rutile GeO2 (-1.6% uniaxial deformation along [100]) was studied in SevenNet-l3i5 (machine-learned potential), where its total energy per atom referenced to zero strain equals 1.368 meV atom⁻¹ and its tension-positive uniaxial stress equals -2.809 GPa. rhombohedral TiHfCSi in R3m (+4.5% equibiaxial strain in (0001), other strain components zero) was studied in r2SCAN (remark: doubtful), where its total energy per atom referenced to zero strain equals 58.69 meV atom⁻¹. Within PET-OMAD-S (machine-learned potential), Ti3Mo5CN7 in Cm (+2.4% biaxial strain in the (010) plane) is found to have a total energy per atom referenced to zero strain of 22.86 meV atom⁻¹ and a mean in-plane stress (negative in compression) of 15.15 GPa. rhombohedral NbCuO3 in R-3c (ε = -3% along [11-20], all other strain components zero) was studied in PBE, where its total energy per atom referenced to zero strain equals 11.14 meV atom⁻¹ and its tension-positive uniaxial stress equals -10.23 GPa. Within PET-MAD-S 1.6 (machine-learned potential), monoclinic H2YGaO4 in Pm (biaxial ε_∥ = -2%, (001) plane) is found to have a total energy per atom referenced to zero strain of 4.981 meV atom⁻¹ and a mean in-plane stress (negative in compression) of -4.305 GPa. Within GFN1-xTB (tight binding), bct Sn in I4/mmm (-3.6% uniaxial strain along [100], other dimensions held) is found to have a total energy per atom referenced to zero strain of 10.32 meV atom⁻¹ and a tension-positive uniaxial stress of -4.881 GPa. Within PBEsol, rhombohedral ordered FeGe0.25Si0.75 in R3 (+2% equibiaxial strain in (0001), other strain components zero) is found to have a total energy per atom referenced to zero strain of 13.96 meV atom⁻¹ and a mean in-plane stress (negative in compression) of 9.757 GPa. Within PET-MAD-S 1.6 (machine-learned potential), C15 Al2Y (biaxial ε_∥ = +1%, (001) plane) is found to have a total energy per atom referenced to zero strain of 2.164 meV atom⁻¹ and a mean in-plane stress (negative in compression) of 1.708 GPa. AgCuCl2 in P3m1 (+1.2% biaxial strain in the (0001) plane) was studied in PBE, where its total energy per atom referenced to zero strain equals 0.616 meV atom⁻¹ and its mean in-plane stress (negative in compression) equals 0.441 GPa. Cd2Zn2S3Se in P3m1 (+1.5% biaxial strain in the (0001) plane) was studied in PET-OMAD-S (machine-learned potential), where its total energy per atom referenced to zero strain equals 3.469 meV atom⁻¹ and its mean in-plane stress (negative in compression) equals 1.605 GPa. La2Si2O7 in Fd-3m (-2.4% uniaxial strain along [001]) was studied in PBE, where its total energy per atom referenced to zero strain equals 4.483 meV atom⁻¹ and its tension-positive uniaxial stress equals -5.121 GPa. GePb3C3Sn in Pm (+2% biaxial strain in the (100) plane, other dimensions held) was studied in MACE-MPA-0 (machine-learned potential), where its total energy per atom referenced to zero strain equals 8.563 meV atom⁻¹ and its mean in-plane stress (negative in compression) equals 3.020 GPa.